{"compound": "HfCoAl2", "space_group": "P4/mmm", "system": "neutral B interstitial, 32-atom cell", "method": "DFT (PBEsol)", "remark": "doubtful", "spin polarization near EF [%]": 0.48, "total spin magnetic moment of the cell [μB]": 1.627}
{"compound": "Ga8PAs7", "space_group": "Cm", "system": "Si(Ga) (site 2 of 8), 1/16 substitution", "method": "PET-OMAD-S (machine-learned potential)", "substitution energy E_sub [eV]": 0.68}
{"compound": "Cu2InSn(001) slab", "space_group": "Pmmn", "system": "14.2 Å thin film", "method": "PET-MAD-S 1.6 (machine-learned potential)", "surface formation energy [J/m2]": 0.80}
{"compound": "MnFeAl12", "space_group": "Amm2", "system": "V(Al)⁰ (next to 9 Al, 1 Fe and 1 Mn), calculated in a cell of 28 atoms", "method": "HSE06 hybrid DFT", "D(E) averaged from about 0.4 eV below to about 0.4 eV above EF [states/eV per atom]": 0.249}
{"compound": "Hf3VN4", "space_group": "Pm-3m", "method": "HSE06 hybrid DFT", "remark": "not the ground state", "magnetic moment per atom [μB per atom]": 0.28}
{"compound": "body-centered tetragonal tin(101) slab", "space_group": "I4/mmm", "system": "12.8 Å thin film", "method": "HSE06 hybrid DFT", "calculated E_gap [eV]": 0.00, "expt.": "bulk Sn (α (gray tin)): band gap = 0.0 eV"}
{"compound": "Ba4Ag3Ga", "space_group": "Pmm2", "system": "V(Ba)⁰ (next to 5 Ag and 2 Ga), calculated in a cell of 32 atoms", "method": "r²SCAN+D3(BJ)-ATM+SOC", "D(E) averaged from about 0.4 eV below to about 0.4 eV above EF [states/eV per atom]": 0.773}
{"compound": "La3YSb4", "space_group": "Cmmm", "system": "V(Y)⁰, calculated in a cell of 32 atoms", "method": "r2SCAN meta-GGA", "D(E) averaged from about 0.4 eV below to about 0.4 eV above EF [states/eV per atom]": 0.427}
{"compound": "ZrTeS4", "system": "Sb(S) (next to 2 Te and 1 Zr) in a sheet, 1/48 substitution", "method": "HLE17", "total spin magnetic moment of the cell [μB]": 1, "maximum local spin moment [μB]": 0.350}
{"compound": "ZrPbO4", "space_group": "I41/a", "method": "WC", "remark": "doubtful: it includes the strain energy of another functional's geometry", "ΔHf [eV per atom]": -2.18}
{"compound": "Zn7S3Te4", "space_group": "Imm2", "system": "V(S)⁰ (site 2 of 2), 28-atom cell, μi = μi(pure element)", "method": "r²SCAN+D4", "defect formation energy [eV]": 3.84}
{"compound": "In3GaTeSeS2", "space_group": "Pm", "method": "DFT-LDA", "electron effective mass m* [mₑ]": 0.30}
{"compound": "tristrontium dibismuthide (Sr3Bi2)", "space_group": "P-3m1", "method": "r2SCAN meta-GGA", "length of lattice vector a [Å]": 5.634, "c [Å]": 7.439}
{"compound": "IrCoGa2", "space_group": "P4/mmm", "method": "HISS", "D(E) averaged from about 0.2 eV below to about 0.2 eV above EF [states/eV per atom]": 0.189, "spin polarization near EF [%]": -11.99, "maximum local spin moment [μB]": 1.446}
{"compound": "Mg4Sn3", "space_group": "Immm", "method": "DFT (PBEsol)", "cell volume per atom [A^3/atom]": 23.0}
{"compound": "Sc2In3N5", "space_group": "R3m", "method": "DFT-LDA", "remark": "doubtful: it includes the strain energy of another functional's geometry", "ΔHf [eV per atom]": -0.91}
{"compound": "BeZnSi2P4", "space_group": "I-4", "system": "In(Zn), 1/5 substitution", "method": "DFT (PBEsol)", "calculated largest energy gap near the Fermi level [eV]": 1.161, "calculated electronic gap between occupied and empty levels [eV]": 0.000}
{"compound": "Hf6InGaN", "space_group": "F-43m", "method": "r2SCAN meta-GGA", "crystal density [g cm⁻³]": 12.46, "mean nearest-neighbor separation [Å]": 2.432, "length of lattice vector a [Å]": 8.779, "average nearest-neighbor distance around In (CN = 12) [Å]": 3.104, "average nearest-neighbor distance around Ga (CN = 12) [Å]": 3.104}
{"compound": "MgZnSn2As4", "space_group": "I-4", "system": "Bi(Mg), 1/5 substitution", "method": "DFT-LDA", "calculated electronic gap between occupied and empty levels [eV]": 0.000}
{"compound": "SrRuAlO6", "space_group": "P312", "method": "r2SCAN meta-GGA", "D(E) averaged from about 0.2 eV below to about 0.2 eV above EF [states/eV per atom]": 0.165, "spin polarization near EF [%]": 98.78, "arithmetic mean of the Voigt and Reuss shear moduli [GPa]": 39.97, "E_Hill [GPa]": 106.0, "C11 [GPa]": 214.6, "C12 [GPa]": 114.0}
{"compound": "Mg2RuH6(111) slab", "space_group": "Fm-3m", "system": "3.8 Å thin film", "method": "PBEsol+DMFT", "calculated E_gap [eV]": 3.67}
{"compound": "CaAuSb(11-20) slab", "space_group": "P63mc", "system": "7.0 Å thin film", "method": "TASK", "VBM depth below vacuum [eV]": 3.72}
{"compound": "Mg4La2RhAg", "space_group": "Amm2", "system": "Ag(i)⁰, 32-atom cell, μi = μi(pure element)", "method": "DFT (PBEsol)", "remark": "doubtful: a label or description may not fit the structure that was computed", "defect formation energy [eV]": 0.46}
{"compound": "V2NbMoS8", "space_group": "Imm2", "method": "HSE06+D3(BJ)", "remark": "doubtful: the cells may be in different spin or electronic states, so their differences needn't come from the stated change", "D(E) averaged from about 0.4 eV below to about 0.4 eV above EF [states/eV per atom]": 0.202, "spin polarization near EF [%]": 11.88}